DFT results

## CsSrAs in P4/nmm, No. 129
DFT-r2SCAN results
formation energy: -1.0 eV/atom

## Zr2AgAl2 in P4/mbm, No. 127
DFT-PBEsol results
formation energy: -0.4 eV/atom

## ZrPt2S5Se in P3m1, No. 156
rVV10 results
formation energy: -0.9 eV/atom

## Na2ZnGeS3Te in Cm, No. 8
r2SCAN+SOC results
formation energy: -0.8 eV/atom

## Ag2Zr2Zn in I4/mmm, No. 139
r2SCAN+rVV10 results
remark: doubtful: it includes the strain energy of another functional's geometry
formation energy: -0.1 eV/atom

## ordered AlAs0.75Sb0.25 in Amm2, No. 38
rSCAN results
remark: doubtful: it includes the strain energy of another functional's geometry
formation energy: -0.5 eV/atom

## AlB4N5 in R3m
PET-MAD-S 1.6 (machine-learned potential) results
formation energy: -1.2 eV/atom

## RbCu3O2 in P-3m1
LAK results
remark: doubtful: it includes the strain energy of another functional's geometry
formation energy: -0.9 eV/atom

## bismuth niobate (BiNbO4) in I41/a, No. 88
DFT-HSE06 results
formation energy: -2.1 eV/atom

## La2Ir2Au in Immm, No. 71
TM results
remark: doubtful: it includes the strain energy of another functional's geometry
formation energy: -0.6 eV/atom

## HfTiCu4Al2 in P-6m2
DFT-r2SCAN results
formation energy: -0.3 eV/atom

## TaNO in I41md, No. 109
DFT (LDA) results
formation energy: -2.2 eV/atom

## CuHg2InTe4 in I-42m
DFT-r2SCAN results
formation energy: -0.3 eV/atom

## AlB3N3Sb in Cm
DFT-PBEsol results
formation energy: -0.4 eV/atom

## Sc2TiS4 in Cmmm
DFT-r2SCAN results
formation energy: -2.0 eV/atom

## ordered ScTe0.5S0.5 in R-3m, No. 166
SevenNet-l3i5 (machine-learned potential) results
formation energy: -1.5 eV/atom